DFT results

ωB97M-V/SMD//B3LYP-D4 with no outer waters gives [Ag(C3H4N2)2]⁺ in aqueous solution (linear, singlet, ligand bound by 2 ring N, protonated at ring N ×2; ligand, in any protonation state: imidazole) an IAO partial charge of Ag of 0.65 e, a mean intrinsic atomic orbital charge per imidazole ligand of 0.17 e and a partial charge on the most positive H atom from intrinsic atomic orbital analysis of 0.376 e.